First-principles data

compound	symmetry	method	result
Ga7AlN8	Cm, no. 8	GGA-PBEsol	hole effective mass mh* harmonically averaged over directions 0.527 mₑ
In2Au4SbBi	Fmmm	HSE	theoretical band gap 0.00 eV